BaIrAlO6 (space group P-31c) / vdW-DF (remark: doubtful: it includes the strain energy of another functional's geometry) / energy relative to the P312 order: -0.367 meV/atom
RbLiPtF6 (space group P-31m) / AM05 (remark: doubtful: it includes the strain energy of another functional's geometry) / energy relative to the P312 order: 554.8 meV/atom
trigonal SrRuTeO6 (space group P-31m) / DFT-LDA (remark: doubtful: it includes the strain energy of another functional's geometry) / energy relative to the P312 order: 113.1 meV/atom
trigonal BaCuO6I (space group P-31m) / BEEF-vdW (remark: doubtful: it includes the strain energy of another functional's geometry) / energy relative to the P312 order: 317.9 meV/atom